First-principles data

r2SCAN+D3(BJ) predicts that Hf3 Se8 Ti1 in P3̄m1 has a lattice parameter a of 3.706 Å and a c lattice constant of 24.62 Å.
r2SCAN gives Cd substituting for Pd in Zr2PdAu3 in P4mm (1 in 4) a substitution energy E_sub of 1.72 eV.
PBEsol predicts that the (001) surface of Sr3ZnIn in Cmcm (8.5 Å film) has a surface energy γ of 0.56 J/m².
SevenNet-l3i5 (machine-learned potential) predicts that Au3 Mn1 in P6₃/mmc (remark: not the ground state) has a formation energy of -0.03 eV atom⁻¹.
WC gives a (11-20) film of F6 Pd1 Rb1 (approximately 8 Å thick, indexed in the ordered unit cell, with Br on the outermost F sites) (remark: doubtful: the average over energy may be far from the value at the Fermi level itself, and can even change the other way) a DOS near EF (about ±0.2 eV) of 0.685 states/eV per atom.
r2SCAN gives Be2 S1 Se1 in P4̄m2 a lattice parameter a of 3.547 Å and a c lattice constant of 5.013 Å.
WC predicts that C1 Hf2 Ni1 in Cmcm has a DOS near EF (about ±0.2 eV) of 0.433 states/eV per atom.
PBEsol gives a Fe4 Nb1 Pt5(101) slab in P4/mmm (10.8 Å slab) a DOS near EF (about ±0.2 eV) of 0.830 states/eV per atom, a spin polarisation of the electronic states near the Fermi level of -32.54 % and a maximum atom-resolved spin moment of 3.095 μB.
MACE-MPA-0 (machine-learned potential) predicts that a neutral C interstitial in W3MoCu2Al10 in P4/mmm (32-atom cell, from the pure elements) has a defect formation enthalpy ΔHf of 0.85 eV.
PBEsol+DMFT gives B substituting for C (next to 3 V and 3 Zr) in Zr3VIn2C2 in P3m1 (1 in 8) a maximum long-time d-shell magnetic moment in the paramagnetic phase of 0.544 μB and a maximum instantaneous local moment of a d shell of 1.936 μB.
DD-PBE0 gives an O_S center in Ag1 Cd2 S4 Tl1 in I4̄2m (substitution level 1/16) a computed E_gap (HOMO-LUMO) of 0.885 eV.
LDA predicts that a Ca1 O4 W1(100) slab in I4₁/amd (11.0 Å slab) has an ionization potential of 7.87 eV.
PBEsol+DMFT gives MnAsS4 in C2/m a maximum long-time d-shell magnetic moment in the paramagnetic phase of 2.419 μB and a maximum instantaneous local moment of a d shell of 2.812 μB.
r2SCAN gives the (110) surface of TaWGe2Si2 in P4/mmm (9.3 Å film) a DOS near EF (about ±0.2 eV) of 0.606 states/eV per atom.
r2SCAN predicts that a Co1 Y3(001) slab in Pnma (9.3 Å slab) has an avg. NN distance rNN of 2.597 Å, a film thickness t from the outermost nuclear positions of 7.498 Å and a minimum nearest-neighbour distance of 2.480 Å.
HSE06 predicts that a neutral O interstitial in ZnNbF6 in P312 (24-atom cell) (remark: doubtful: the run may have ended in a false, metastable or unconverged electronic or spin state) has a DOS near EF (about ±0.4 eV) of 0.274 states/eV per atom.
HSE06 gives a V_In× center in Ag9 Bi1 In2 in P4/mmm (pure-element reservoirs, 24-atom supercell) (remark: doubtful: it includes the strain energy of another functional's geometry) a defect formation enthalpy ΔHf of 1.02 eV.
DD-r2SCANH gives As3 Ga5 In1 P3 in Pmm2 a computed maximum gap around the Fermi energy of 1.796 eV and a computed E_gap (HOMO-LUMO) of 1.796 eV.
HSE06+D3(BJ) predicts that a V_Sb× center in Al1 Sb1 Se4 in C2/m (periodic cell with 36 atoms) has a DOS near EF (about ±0.4 eV) of 0.152 states/eV per atom.
PBEsol gives a Zn_Sn center in Al1 Pd6 Sn2 in P6̄2m (x_Zn = 8.33%) a DOS near EF (about ±0.4 eV) of 0.360 states/eV per atom.
r2SCAN predicts that a Sb_Te center (next to 2 Nb and 1 V) in a sheet of Nb3 Te8 V1 (x_Sb = 4.17%) (remark: not the ground state) has a work function of 4.85 eV.
SevenNet-l3i5 (machine-learned potential) predicts that Nb3 Ni4 Si4 Ta1 in Pm has an aggregate shear-wave velocity VS of 3.129 km s⁻¹ and a Debye temperature from elastic constants of 437.2 K.
r2SCAN predicts that a Ni_Al× center (next to 2 Al, 8 Cu and 2 Ti) in Al2 Cu4 Ni1 Ti1 in Pmmm (periodic cell with 32 atoms) has an average outward displacement of the defect's nearest neighbors of -0.039 Å and a maximum atomic displacement in the host lattice of 0.118 Å.
HSE06 predicts that In3 N5 Sc2 in R3m has an average volume per atom of 15.0 A^3/atom.